Simulation summary

* ordered Sn0.4Ge0.2Si0.4 (P-1): optB88-vdW density of states within about 0.4 eV of the Fermi energy 0.091 states/eV per atom
* Co3Si2 (P-6m2), neutral Si vacancy (8-fold site), 30-atom cell: PBEsol density of states within about 0.4 eV of the Fermi energy 1.148 states/eV per atom, spin polarisation of the electronic states near the Fermi level -32.93 %, total spin moment per cell 9.559 μB, maximum site-projected spin moment 0.709 μB